DFT results

BaCu2P2 (I4/mmm)
functional: PBEsol
elastic tensor component C33: 80.56 GPa
elastic tensor component C44: 53.62 GPa
VRH Poisson's ratio: 0.273
isotropic aggregate VP: 4.680 km s⁻¹
transverse sound velocity vt of the polycrystalline aggregate: 2.617 km s⁻¹
elastic Debye temperature θD: 328.6 K